Computed values

Formula & Space group & Case & experimental value & Method & Lattice constant c [Å] & Theoretical density [g/cm3] & avg. NN distance r$_{NN}$ [Å] & Shortest bond length from K to its first coordination sphere [Å] & Longest K–neighbour distance in the first coordination sphere [Å] & out-of-plane strain ε$_⊥$ for the (11$\bar{2}$0) orientation [%] \\
\hline
kalsilite (KAlSiO$_4$) & P6$_3$, No. 173 & -3% biaxial strain in the (11-20) plane & unstrained KAlSiO4 (kalsilite, P63): a = 5.161, c = 8.693 Å (natural, X-ray diffraction), density 2.621 g/cm³ (X-ray) & PBEsol & 8.543 & 2.701 & 1.806 & 2.831 & 2.975 & 1.870 \\